compound	symmetry	method	bulk elastic modulus [GPa]
ZrSr$_2$Se$_4$	Pbam, No. 55	r2SCAN+rVV10	50